Computed values

[HSE06] m-HfO2, Lu at the Hf position complexed with C at the O position, charge +2, spin 1/2, on the O site with 3 Hf at a mean 2.08 Å, about C1 symmetry, nucleus: Lu with 6 O at 2.13 to 2.28 Å and 1 C at 2.65 Å, part of the defect, 2.65 Å from the atom with the most spin (remark: the isotropic part lacks core polarization): Fermi contact hyperfine coupling of ¹⁷⁵Lu = -11.6 MHz, anisotropic ¹⁷⁵Lu hyperfine constant b (A∥ = a + 2b) = 1.46 MHz
[HSE06] zinc-blende GaP, B interstitial defect (remark: a lower state may be missing; this method missed its lab check): trap level Et − Ev (+/−) = 1.46 eV, trap depth Ec − Et (+/−) = 0.80 eV
[HSE06] quartz (SiO2) [P3221, trigonal], Li interstitial defect complexed with Mg at the Si position, charge +1, spin 1, about C2 symmetry, nucleus: Si with 4 O at 1.60 to 1.64 Å, 3.3 Å from the atom with the most spin, mean of 2 alike (remark: the ground state is unsure; the isotropic part lacks core polarization): ²⁹Si Fermi contact term = 0.60 MHz, anisotropic part b of the silicon-29 hyperfine interaction (where A∥ = a + 2b) = -0.26 MHz
[r2SCAN] amorphous oxide with a metal composition of In:Ga:Zn = 1:1:4, Zn atom (bonded to 3 O and 1 H; to 4 O without the defect; 1.57 Å from the defect) at an O vacancy holding one H (charge -1; as H on metal; the missing O was bonded to 1 In and 2 Zn; nearest metals Zn at 1.6 Å, Zn at 1.8 Å, In at 1.8 Å, Zn at 2.8 Å and In at 2.9 Å) (remark: such values missed their lab check; a learned potential made the glass; metals trap two of the electrons, and in HSE06 such forms are almost never as stable as charge +1): ⁶⁷Zn NQCC (C_Q) = 20.2 MHz, electric-field-gradient (EFG) asymmetry η = 0.48
[PBEsol on r2SCAN geometries] an extra Si atom in amorphous W2C, relaxed from the largest voids, mean over sites (remark: the same calculation in r2SCAN missed its lab check; a learned potential made the glass; an estimate, as the glass settled further at some sites; the glass settled further at some sites; other atoms move most in some hops; single hops understate the barrier to diffusion): E_sol at the TS of the minimum-barrier hop (vs. bulk Si) = 2.04 eV
[r2SCAN+rVV10] fluorinated MgO(111), with 13.1 F per nm², reaction MgCl2* → Mg vacancy + MgCl2(g) at a top Mg atom (originally bonded to 3 O and 3 F), 1.22 nm² supercell (remark: not checked against measurements; a state may be metastable): energy required for desorption of the etch product = 5.15 eV
[r2SCAN+rVV10//rev-vdW-DF2] the reaction Hf(N(CH3)2)4(NH3)* → Hf(HN(CH3)2)(N(CH3)2)3(NH2)* on Hf/N-terminated HfN(100) (remark: this method puts whole depositions too far uphill): reaction energy at infinite separation of the adsorbed species = -1.12 eV
[r2SCAN+rVV10] a single Sn adatom at a B step (with a triangular microfacet) of Pt(111) (remark: this method missed its lab check on metal adatoms; the slab's magnetism may be an artefact): Ead at the lower side of the step edge (isolated-atom reference, negative = stable) = -5.889 eV
[RPBE//rev-vdW-DF2] CH3OH* → CH3* + OH* on PF3/Mo(110) (PF3 precoverage = 3.6 nm⁻²), supercell area of 1.12 nm²: activation energy from the adsorbed reactant = 1.19 eV, reverse activation barrier from the separately adsorbed products = 3.02 eV, ΔΔE_TS (covered − clean, each vs. gas phase) = -0.22 eV
[LDA] polar orthorhombic (Pca21) HfO2 with Y on 6.25% of the cation sites and compensating vacancies on 1.56% of the O sites, with the dopants filling adjacent cation planes in turn, normal to the polar phase's b axis, relaxed lattice, Hf30Y2O63 simulation cell (remark: not checked against measurements): Hill-averaged bulk modulus = 226 GPa, G_VRH = 111 GPa
[RPBE//rev-vdW-DF2] the reaction Cu(Cp)* → Cu* + (Cp)* on Cu(111) (remark: this method puts whole depositions too far uphill): reaction energy at infinite separation of the adsorbed species = 0.76 eV
[r2SCAN + Kubo-Greenwood on PBEsol geometries] Ru [P63/mmc, hexagonal], randomly distributed substitutional Mn on Ru sites, 3.1 defects per 100 lattice sites, initialized ferromagnetically, no phonons, orientationally averaged, Mott two-current model without spin mixing (remark: spin mixing could raise it; functionals differ widely on it; some moments ended antiparallel, which may not be the lowest order; this functional tends to overestimate metals' moments): residual (zero-temperature) resistivity = 7.2 μΩ·cm, ratio of residual resistivity ρ0 to defect content = 2.3 μΩ cm per % of sites